First-principles data

compound, system, method, remark, result
"dried amorphous SiO2, with strained, exposed Si and 1.4 free OH per nm²", "C atom (bonded to 2 H and 2 C; C-C 1.51 to 1.53 Å) of intact adsorbed BuOH, coverage 0.69 per nm²", HSE06 ΔSCF on r2SCAN+rVV10 geometries, "not checked against measurements; one small patch, and a learned potential made the glass; the surface is metastable, as it has a lower form", "core-level C 1s binding-energy shift (relative to C bonded to 2 H and 2 C in gaseous BuOH, 1.51 and 1.52 Å from its heavy neighbours) 1.01 eV"
"Si(100)-p(2×2) (clean, buckled dimers)", "C atom (bonded to 2 H, O and C; C-O 1.50 Å, C-C 1.50 Å) of intact adsorbed Si(OEt)4, coverage = 0.85/nm2", HSE06 ΔSCF on r2SCAN+rVV10 geometries, "not checked against measurements; at best metastable, as a reacted form is lower; less sure, as electrons probably drifted into a level that the hole pulls down", "core-level C 1s binding-energy shift (relative to C bonded to 2 H, O and C in gaseous Si(OEt)4) 0.05 eV"